compound; space group; functional; width of hyperbolic range [eV]; mean interband ε2 from 800 to 2500 nm
orthorhombic BaGaGeIn2; Imm2, No. 44; r2SCAN meta-GGA; 0.00; 34
rhombohedral BaGaRhZn; R3m, No. 160; r2SCAN meta-GGA; 0.00; 29